DFT results

Crystal & Space group & Case & Functional & ΔH_f [eV/atom] & experiment \\
\hline
Ag3GaI4 & P2 & - & r²SCAN+rVV10 & -0.31 & - \\
rh-diindium trioxide & - & - & r²SCAN+U & -1.92 & formation enthalpy = -925.92 kJ/mol, or -1.9193 eV/atom (α, 298 K) \\
trigonal ZrSi2O6 & P-31m & - & r²SCAN & -3.16 & - \\
orthorhombic Al3Si & Pmma & - & r²SCAN & 0.04 & - \\
cubic distrontium germanide & Fm-3m & - & r²SCAN & -0.64 & - \\
trigonal BaNiC & P-3m1 & - & r²SCAN & -0.04 & - \\
orthorhombic Cs2PtHg & Cmcm & - & r²SCAN & -0.17 & - \\
orthorhombic Pb2BiInTeSe3 & Pmmm & - & r²SCAN+rVV10 & -0.45 & - \\
tetragonal SmCoSi & P4/nmm & - & r²SCAN & -0.69 & - \\
monoclinic Mg3AgSb3 & Cm & - & r²SCAN+rVV10 & -0.33 & - \\
rhombohedral Sc2Sn2O5 & R-3m & - & r²SCAN+rVV10 & -2.60 & - \\
trigonal Ca3MnAsF5 & P-3m1 & - & r²SCAN+U & -3.31 & - \\
triclinic Mo5NiP2 & P1 & treated as non-magnetic & r²SCAN+rVV10 & -0.38 & - \\
Ba2NiPdO5 & C2/m & - & r²SCAN+U & -1.88 & - \\
trigonal Sr2YMn2FeO9 & P3 & - & r²SCAN+U & -2.65 & - \\
tetragonal MgNiFeSnSe4 & P-4m2 & - & r²SCAN+rVV10 & -0.61 & - \\
La2Pd2O7 & Fd-3m & - & r²SCAN & -2.03 & - \\
ZrWO4 & C2/c & - & r²SCAN & -2.74 & - \\
triclinic AlSi5B23 & P1 & - & r²SCAN+rVV10 & -0.03 & - \\
CaY2CrFe2C6 & Amm2 & - & r²SCAN & -0.20 & - \\
orthorhombic GeIr2O7 & Pnna & - & r²SCAN+rVV10 & -1.09 & - \\
trigonal Mg9FeO10(OH)2 & P3m1 & - & r²SCAN+rVV10 & -2.56 & - \\
monoclinic Sr6(O2)7 & C2/m & - & r²SCAN & -1.88 & - \\
ZnSiO2 & P-6m2 & - & r²SCAN & -2.23 & - \\
HfTaC2 & R-3m & - & r²SCAN & -0.94 & - \\
half-Heusler VFeSb & - & - & r²SCAN & -0.12 & - \\
Zn4TiO5 & P-1 & - & r²SCAN+U & -1.94 & - \\
monoclinic CuAuTa2Se5 & P2_1/m & - & r²SCAN+rVV10 & -0.64 & - \\
rhombohedral BeSb2 & R-3m & - & r²SCAN+rVV10 & 0.50 & - \\
Ba4SiP4 & P-421c & - & LAK & -0.96 & - \\
triclinic Cu4(SO4)Se & P-1 & - & r²SCAN+rVV10 & -0.76 & - \\
monoclinic LuFe2O4 & P2/m & - & r²SCAN+U & -2.42 & - \\